* substrate-free Hf0.5Zr0.5O2 film with a thickness of 8 cation layers, cut parallel to the (111) plane of the polar Pca21 crystal, spontaneous polarization along c, Hf/Zr/Hf/Zr plane sequence, bare slab: r2SCAN+rVV10 (remark: this method missed its lab check) relaxation of the metal-layer spacing d_1,2 compared with the bulk crystal (first layer on the positive side of the polarization) 0.1 %, relaxation of the metal-layer spacing d_2,3 compared with the bulk crystal (first layer on the positive side of the polarization) 0.5 %, relaxation of the metal-layer spacing d_3,4 compared with the bulk crystal (first layer on the positive side of the polarization) 0.5 %, relaxation of the metal-layer spacing d_4,5 compared with the bulk crystal (first layer on the positive side of the polarization) 0.6 %, relaxation of the metal-layer spacing d_5,6 compared with the bulk crystal (first layer on the positive side of the polarization) 0.6 %, relaxation of the metal-layer spacing d_6,7 compared with the bulk crystal (first layer on the positive side of the polarization) 0.4 %
* an O vacancy with added N near the interface of orthorhombic Hf0.5Zr0.5O2(100) on amorphous SiO2, 0.7 Å into the orthorhombic Hf0.5Zr0.5O2 from interface 1: HISS (remark: one site in one model; includes a wider rearrangement of the stack; its depth differs with its charge; the same calculation in HSE06 missed its lab check) position of the +4/+3 level above the valence-band top of orthorhombic Hf0.5Zr0.5O2 2.73 eV